{"compound": "substitutional N at the O site in amorphous InGaZnO4 quenched at 3 K/ps", "system": "O site, original bond lengths 1.82 Å (Ga), 1.91 Å (Zn), 2.07 Å (In)", "method": "DFT-HSE06", "remark": "a learned potential made the glass; not checked against measurements, and a related check on crystals missed; the RPA puts such levels lower in energy; one site in one model", "(+1/−1) transition level below the conduction band [eV]": 0.62}